Simulation summary

compound & space group & system & functional & remark & result \\
\hline
OH adsorbed on Mo(321) & - & - & RPBE//rev-vdW-DF2 & the same calculation in rev-vdW-DF2 missed its lab check & E_f (vs. H2O(g), H2(g)) -1.45 eV \\
Br⁻ + CBrI2⁺ ion-pair channel of gas-phase CBr2I2 under electron impact & - & - & B2GP-PLYP-D3(BJ)//ωB97X-D3(BJ) & not checked against measurements & thermochemical onset at 0 K 6.44 eV \\
PtAl & P213 & freestanding 0.24-nm-thick (100)-oriented thin film, 2 atomic layers, both surfaces Al/Pt-terminated and cleaved 0.92 Å above the next Al/Pt layer & r²SCAN & this method missed its lab check on elements' work functions & Φ 4.99 eV \\
gas-phase reaction Mg(iPr)2 → Mg(iPr) + iPr & - & - & a collision-limit estimate on r2SCAN-D4//PBE0-D3(BJ) & not checked against measurements & upper limit of log10 k∞ (k∞ in s⁻¹) at 200 °C 0.3; upper limit of log10 k∞ (k∞ in s⁻¹) at 300 °C 3.6; upper limit of log10 k∞ (k∞ in s⁻¹) at 400 °C 6.0 \\
gaseous NbF2⁻ & - & triplet, anion of: niobium difluoride & B2GP-PLYP-D3(BJ)//ωB97X-D3(BJ) & the singlet is spin-contaminated, so the true gap is probably about twice this & S–T gap E_singlet − E_triplet (without ZPVE) 0.23 eV \\
a vacancy of O at the 180° domain wall on (11-20) in R3c LiNbO3 & - & the Y wall, charge +2, defect at (0.25, 0.625, 0.875) of the non-polar parent's rhombohedral cell, one defect per 82 Å² of wall & r2SCAN+rVV10 & not checked against measurements; uncorrected for its images' field, which can attract the wall & binding energy between defect and domain wall, E_b > 0 for attraction 0.072 eV; absolute difference in defect energy between the two domains 0.020 eV \\
antipolar orthorhombic (Pbca) ZrO2 with Sr on 6.25% of the cation sites and compensating vacancies on 3.12% of the O sites & - & stress-free, one quasi-random Zr30Sr2O62 cell & r2SCAN+rVV10 & not checked against measurements & shortest pseudocubic lattice parameter 5.070 Å; intermediate pseudocubic lattice constant 5.161 Å; largest of the three pseudocubic cell lengths 5.238 Å \\
(312) twin in C11b-type MoSi2 & - & - & r²SCAN & - & shortest Mo-Mo contact 3.12 Å; minimum Mo-Si distance 2.42 Å; shortest Si-Si contact 2.42 Å \\